DFT results

* β-Si3N4 in P63/m, Ti on Si's site next to a vacancy of N, on the N site with 3 Si neighbours at a mean 1.74 Å, net spin 1 μB at charge -2 and 2 μB at charge -3: DD-r²SCAN (remark: the spin is unsure) mass-weighted displacement ΔQ between the charge states (-2/-3) 1.19 amu^½ Å, largest displacement of an atom between the charge states (-2/-3) 0.11 Å
* hexagonal La2O3, C on the La site, net spin 3 μB at charge +4 and 2 μB at charge +3, in a metastable form at charge +3: HISS (remark: it has rearranged away from the named sites; the same atoms are lower as another defect; the spin is unsure) mass-weighted displacement ΔQ between the charge states (+4/+3) 3.78 amu^½ Å, largest displacement of an atom between the charge states (+4/+3) 0.21 Å
* quartz (SiO2) in P3221, No. 154, Sn on the Si site complexed with S on the O site, net spin 0 μB at charge +2 and 1 μB at charge +1, in a metastable form at charge +2: HSE06 (remark: it has rearranged away from the named sites; one charge is never the lowest (negative U)) mass-weighted displacement ΔQ between the charge states (+2/+1) 14.98 amu^½ Å, largest displacement of an atom between the charge states (+2/+1) 1.06 Å
* aluminum nitride (AlN), Al vacancy complexed with Sc on the Al site, net spin 2 μB at charge +1 and 3 μB at charge 0, in a metastable form at charge 0: HSE06 (remark: the spin is unsure; may be a broken-symmetry spin state; the pair isn't bound at some charges) mass-weighted displacement ΔQ between the charge states (+1/0) 1.26 amu^½ Å, largest displacement of an atom between the charge states (+1/0) 0.15 Å
* α-Al2O3, Ni on the Al site, net spin 0 μB at charge +1 and 1 μB at charge 0: HISS mass-weighted displacement ΔQ between the charge states (+1/0) 1.27 amu^½ Å, largest displacement of an atom between the charge states (+1/0) 0.15 Å
* gallium nitride (GaN), interstitial F atom complexed with P on the N site, net spin 1 μB at charge 0 and 0 μB at charge -1: HSE06 (remark: one charge is never the lowest (negative U)) mass-weighted displacement ΔQ between the charge states (0/-1) 2.14 amu^½ Å, largest displacement of an atom between the charge states (0/-1) 0.22 Å
* monoclinic ZrO2 in P21/c, Tc on Zr's site, net spin 1 μB at charge +2 and 2 μB at charge +1: HISS mass-weighted displacement ΔQ between the charge states (+2/+1) 2.20 amu^½ Å, largest displacement of an atom between the charge states (+2/+1) 0.14 Å
* monoclinic Ga2O3, P on the O site, on the O site with 4 Ga neighbours at a mean 2.01 Å, and after taking an electron on the O site with 3 Ga neighbours at a mean 1.87 Å, net spin 0 μB at charge +7 and 1 μB at charge +6: r2SCAN (remark: it has rearranged away from the named sites; the same atoms are lower as another defect; one charge is never the lowest (negative U); an unsure charge correction) mass-weighted displacement ΔQ between the charge states (+7/+6) 13.87 amu^½ Å, largest displacement of an atom between the charge states (+7/+6) 1.80 Å
* gallium arsenide (GaAs), Ga vacancy complexed with O on the As site, net spin 2 μB at charge 0 and 1 μB at charge -1: r2SCAN mass-weighted displacement ΔQ between the charge states (0/-1) 2.18 amu^½ Å, largest displacement of an atom between the charge states (0/-1) 0.08 Å
* alpha-quartz GeO2 in P3121, No. 152, B on the Ge site, net spin 2 μB at charge +1 and 1 μB at charge 0, in a metastable form at charge 0: r2SCAN (remark: the same atoms are lower as another defect) mass-weighted displacement ΔQ between the charge states (+1/0) 3.35 amu^½ Å, largest displacement of an atom between the charge states (+1/0) 0.30 Å
* c-In2O3, In vacancy complexed with Ti on the In site, on the In site with 6 O neighbours at a mean 2.18 Å and the In site with 6 O neighbours at a mean 2.19 Å, net spin 1 μB at charge -1 and 0 μB at charge -2, in a metastable form at charge -1: HSE06 (remark: one charge is never the lowest (negative U)) mass-weighted displacement ΔQ between the charge states (-1/-2) 2.89 amu^½ Å, largest displacement of an atom between the charge states (-1/-2) 0.17 Å
* hafnon (HfSiO4), Sb on the Hf site, net spin 1 μB at charge -4 and 0 μB at charge -5: DD-r²SCAN (remark: one charge is never the lowest (negative U); it has rearranged away from the named sites; an unsure charge correction) mass-weighted displacement ΔQ between the charge states (-4/-5) 3.02 amu^½ Å, largest displacement of an atom between the charge states (-4/-5) 0.21 Å
* 3C-SiC, Be on the Si site, net spin 2 μB at charge 0 and 1 μB at charge -1: DD-r²SCAN (remark: the spin is unsure) mass-weighted displacement ΔQ between the charge states (0/-1) 1.05 amu^½ Å, largest displacement of an atom between the charge states (0/-1) 0.23 Å
* HfZrO4 in Pc, Sc on Hf's site next to a vacancy of O, on the O site with 2 Hf + 1 Zr neighbours at a mean 2.11 Å, net spin 1 μB at charge 0 and 0 μB at charge -1, in a metastable form at charge -1: HISS mass-weighted displacement ΔQ between the charge states (0/-1) 2.39 amu^½ Å, largest displacement of an atom between the charge states (0/-1) 0.13 Å
* Si, Si self-interstitial complexed with substitutional As, net spin 0 μB at charge +3 and 1 μB at charge +2: HISS (remark: one charge is never the lowest (negative U); the pair isn't bound at some charges) mass-weighted displacement ΔQ between the charge states (+3/+2) 2.82 amu^½ Å, largest displacement of an atom between the charge states (+3/+2) 0.48 Å
* magnesium oxide (MgO), Ni on the Mg site, net spin 2 μB at charge 0 and 1 μB at charge -1: DD-r²SCAN mass-weighted displacement ΔQ between the charge states (0/-1) 1.39 amu^½ Å, largest displacement of an atom between the charge states (0/-1) 0.14 Å
* zinc oxide (ZnO), Pt on the Zn site, net spin 2 μB at charge +2 and 1 μB at charge +1: HSE06 (remark: the spin is unsure) mass-weighted displacement ΔQ between the charge states (+2/+1) 5.30 amu^½ Å, largest displacement of an atom between the charge states (+2/+1) 0.26 Å
* As monovacancy near the interface of HfO2-capped, Ga-terminated GaAs(001), 1.8 Å into the GaAs from interface 1, the upper cation-terminated (001) face of GaAs against HfO2, at a site bonded to 4 Ga: HSE06 (remark: one site in one model; the defect moves or rebonds away from this site; not converged with the cell's size; this method missed its lab check; includes rebonding) mass-weighted displacement ΔQ between the charge states (-1/-3) 37.4 amu^½ Å
* cubic C in Fd-3m, No. 227, B-vacancy complex, net spin 1 μB at charge -2 and 0 μB at charge -3: HISS (remark: the pair isn't bound at some charges; an unsure charge correction) mass-weighted displacement ΔQ between the charge states (-2/-3) 0.63 amu^½ Å, largest displacement of an atom between the charge states (-2/-3) 0.13 Å
* an O vacancy near the interface of SiO2 on Si3N4 (model 2), 2.2 Å into the amorphous SiO2 from interface 1, at a site bonded to 2 Si: HSE06 (remark: one site in one model; this method missed its lab check; includes rebonding) mass-weighted displacement ΔQ between the charge states (+2/0) 9.5 amu^½ Å
* an As vacancy near the interface of pseudomorphic Al0.25Ga0.75As on GaAs(001), 6.4 Å into the GaAs from interface 1, at a site bonded to 4 Ga: HSE06 (remark: one site in one model; this method missed its lab check; includes rebonding) mass-weighted displacement ΔQ between the charge states (+1/-1) 14.2 amu^½ Å
* rhombohedral perovskite LaAlO3, Co on the Al site, net spin 2 μB at charge 0 and 3 μB at charge -1, in a metastable form at charge 0: r2SCAN (remark: a lower electronic state was found) mass-weighted displacement ΔQ between the charge states (0/-1) 1.59 amu^½ Å, largest displacement of an atom between the charge states (0/-1) 0.12 Å
* O_i near the SiO2/Si0.75Ge0.25(001) interface, Si0.75Ge0.25 coherently strained to Si, 0.8 Å into the Si0.75Ge0.25 from interface 2, bonded to 2 Si at charge 0, bonded to 2 Si at charge -2: HSE06 (remark: one site in one model; one charge is only metastable; its rebonding leaves an atom further out short of a bond; this method missed its lab check; includes rebonding) mass-weighted displacement ΔQ between the charge states (0/-2) 13.5 amu^½ Å
* monoclinic indium gallium zinc oxide (InGaZnO4) in P2/m, No. 10, Li on the Zn site complexed with Al on the Zn site, with its cations ordered, net spin 1 μB at charge +1 and 0 μB at charge 0: HISS mass-weighted displacement ΔQ between the charge states (+1/0) 4.34 amu^½ Å, largest displacement of an atom between the charge states (+1/0) 0.34 Å